- Cs2SrMnI5Br (I4mm, no. 107): HSEsol (remark: doubtful: the cell and its end members may not have kept one structure) Cs2SrMnBr6–Cs2SrMnI6 mixing energy (Fm-3m endmembers as reference) 2.343 meV atom⁻¹